DFT results

YAl3Ge3 in R-3, (11-26) facet by r2SCAN => work function Φ 3.53 eV
Y4Ga2O in Cmce, (001) facet by r2SCAN => work function Φ 2.40 eV
V6CoNi in Pm-3, (201) facet, nonmagnetic calculation by r2SCAN => work function Φ 4.19 eV
Y2Ni3Si5 in Ibam, (010) facet, nonmagnetic calculation by r2SCAN => work function Φ 4.31 eV
Hf2Pd in I4/mmm, (107) facet by r2SCAN => work function Φ 3.78 eV
Ca2BiO4 in Pbam, (011) surface by r2SCAN+rVV10 => work function Φ 3.95 eV
YCu2Ge2 in I4/mmm, (112) facet by PBEsol => work function Φ 4.39 eV
Ba4BiS2 in Cmcm, (023) facet by r2SCAN => work function Φ 2.12 eV